With DFT-HSE06, we obtain for a RhCo8(100) slab in I4/mmm (14.9 Å film) (remark: doubtful: it includes the strain energy of another functional's geometry) a surface energy γ of 2.12 J/m².
With PBEsol+DMFT, we obtain for TiCoP in Pnma a maximum long-time d-shell magnetic moment in the paramagnetic phase of 0.061 Bohr magnetons, a largest instantaneous d-shell moment m_inst of 1.613 Bohr magnetons and an effective mass enhancement of 1.247.
With HSE12s, we obtain for As on the S site in Ga2S2Te in I4_1md (1 in 12) (remark: doubtful) a total magnetic moment per cell of 0.000 Bohr magnetons and a largest single-site spin moment (m_max) of 0.000 Bohr magnetons.
With DFT-PBEsol, we obtain for Ba2Cu2Cr2TeS5 in Pm a largest single-site spin moment (m_max) of 2.832 Bohr magnetons and a formation energy referenced to the P21/m phases of BaCuCrTe3 and BaCuCrS3 of 44.08 meV atom⁻¹.
With vdW-DF, we obtain for a sheet of ZrSSe in P2/m (2 layers) a hole effective mass (harmonic mean over directions) of 0.199 m₀.
Calculations on Au substituting for Co (next to 10 Co and 2 Cu) in Co6Cu in C2/m (1 in 30) with WC yield a D(E) averaged from about 0.4 eV below to about 0.4 eV above E_F of 1.064 states/eV per atom, a spin polarisation near the Fermi level of -60.11 %, a total magnetic moment per cell of 45.54 Bohr magnetons and a largest single-site spin moment (m_max) of 1.607 Bohr magnetons.
With DFT (LDA), we obtain for a neutral Y vacancy in YAgS2 in P-421m (32-atom cell, from the pure elements) (remark: doubtful: it includes the strain energy of another functional's geometry) a ΔE_f of 8.11 eV.
With DFT-r2SCAN, we obtain for Ba3Ni2O6 in I4/mmm a D(E) averaged from about 0.4 eV below to about 0.4 eV above E_F of 0.533 states/eV per atom, a spin polarisation near the Fermi level of 26.04 % and a largest single-site spin moment (m_max) of 0.954 Bohr magnetons.